First-principles data

Compound & System & Theory & Remark & Electric quadrupole coupling constant C_Q of the O-17 nucleus [MHz] \\
\hline
amorphous InGaZnO4 generated with a cooling rate of 270 K/ps & O atom (bonded to 1 In and 2 Zn; to 1 In, 1 Ga and 2 Zn without the defect; 3.06 Å from the defect) at an O vacancy (charge +2; the missing O was bonded to 1 In, 1 Ga and 1 Zn; nearest metals In at 2.6 Å, Zn at 2.7 Å, Zn at 2.8 Å, Ga at 2.9 Å and In at 3.1 Å) & HSE06 on r²SCAN geometries & such values missed their lab check; a learned potential made the glass; includes a lasting rearrangement of the glass & 4.36 \\